DFT results

compound	case	theory	length of the forming H–Br bond [Å]	H–Br Mayer bond order (forming bond)
saddle point for the gas-phase TiBr4 + CH3CH2OH → Ti(CH3CH2O)Br3 + HBr protonolysis reaction	via the spin-singlet route	ωB97X-D3(BJ)	1.59	0.64